DFT results

Q: What does HSE06 give for intermetallic ScCu4Cd [F-43m] (keeping the ScCu4In lattice) (remark: without LO-TO splitting)?
A: The ω_max(Γ) is 285 cm^-1.